Q: What does BLYP give for the BaCdPF (100) surface in P4/nmm (film 8.6 angstroms in thickness)?
A: The ionization energy is 3.17 eV.

Q: What does r²SCAN give for the point defect V(S)^{0} (next to 5 Bi and 1 Sb) in a sheet of Bi3SbS3Te3 (20-site supercell) (remark: doubtful)?
A: The ionization energy is 4.91 eV.